Within r2SCAN+rVV10, Ca3Y3MnSe8 (R-3m) is found to have a net magnetization of 0.00 μ_B/atom.
Within r2SCAN, Na3PdO4 (P2/c) is found to have a net magnetization of 0.12 μ_B/atom.
triclinic MnAgHF6 (#1) was studied in r2SCAN+U, where its net magnetization equals 0.33 μ_B/atom.
triclinic Co4Ba2O7Cl (#2) was studied in r2SCAN+U, where its net magnetization equals 0.36 μ_B/atom.
monoclinic Mn2Y2GeSiC (#8) was studied in r2SCAN, where its net magnetization equals 0.01 μ_B/atom.
Li3ScU2Se6 (C2/m) was studied in r2SCAN, where its net magnetization equals 0.50 μ_B/atom.
Within r2SCAN, trigonal Sc2O (#164) is found to have a net magnetization of 0.00 μ_B/atom.
tetragonal CuPd15Fe4 (#123) was studied in r2SCAN, where its net magnetization equals 0.93 μ_B/atom.
Within r2SCAN+U, laihunite (Fe3Si2O8) is found to have a net magnetization of 0.00 μ_B/atom.
Within r2SCAN+U, monoclinic MgCuCaF6 (#15) is found to have a net magnetization of 0.11 μ_B/atom.
Co3Ni4Rh (C2/m) was studied in r2SCAN, where its net magnetization equals 1.18 μ_B/atom.
Ti10CoSnSb4 (I422) was studied in r2SCAN, where its net magnetization equals 0.10 μ_B/atom.